{"formula": "Y3Os2Au", "sg": "P4/mmm", "xc": "PET-OMat-S (machine-learned potential)", "formation energy per atom [eV/atom]": -0.4}
{"formula": "ordered Ga₀.₈Al₀.₂As₀.₆Sb₀.₄", "sg": "No. 44", "xc": "r2SCAN", "formation energy per atom [eV/atom]": -0.4}
{"formula": "ZnCdHg3S2Te3", "sg": "Pm", "xc": "SOGGA", "formation energy per atom [eV/atom]": -0.2}
{"formula": "Pb₄ZnSe₂Te₃", "sg": "No. 107", "xc": "PBEsol", "formation energy per atom [eV/atom]": -0.3}
{"formula": "ordered Rb₀.₅Na₀.₅BiTi₂O₆", "sg": "No. 38", "xc": "mBEEF", "remark": "doubtful: it includes the strain energy of another functional's geometry", "formation energy per atom [eV/atom]": -2.6}
{"formula": "AuCuS", "sg": "No. 63", "xc": "r2SCAN", "formation energy per atom [eV/atom]": -0.2}
{"formula": "C₄H₇BrINSe₂", "sg": "No. 9", "xc": "r2SCAN", "formation energy per atom [eV/atom]": -0.1}
{"formula": "LiNbIrAl", "sg": "F-43m", "xc": "SCAN+rVV10", "formation energy per atom [eV/atom]": -0.8}
{"formula": "LiNbRhAl", "sg": "F-43m", "xc": "rSCAN", "formation energy per atom [eV/atom]": -0.6}
{"formula": "MnFe₃PtCo", "sg": "No. 25", "xc": "RPA@PBEsol", "remark": "doubtful: it includes the strain energy of another functional's geometry", "formation energy per atom [eV/atom]": 0.0}
{"formula": "Sn₃MoSe₂Te₆", "sg": "No. 156", "xc": "revTPSS", "remark": "doubtful: it includes the strain energy of another functional's geometry", "formation energy per atom [eV/atom]": -0.1}
{"formula": "AgPd2Zn", "sg": "Fm-3m", "case": "started as Fm-3m", "xc": "LDA", "formation energy per atom [eV/atom]": -0.3}
{"formula": "Hf₆SnBi₂", "sg": "No. 189", "case": "P6̄2m-type order, 42% pairs of dissimilar atoms", "xc": "r2SCAN", "formation energy per atom [eV/atom]": -0.2}
{"formula": "OsTeSe", "sg": "P2/m", "xc": "RPA@r2SCAN", "formation energy per atom [eV/atom]": -0.1}
{"formula": "CeCdPO", "sg": "R-3m", "xc": "MACE-MPA-0 (machine-learned potential)", "formation energy per atom [eV/atom]": -1.8}
{"formula": "Cu5Ni", "sg": "P4/mmm", "xc": "PBEsol", "formation energy per atom [eV/atom]": 0.0}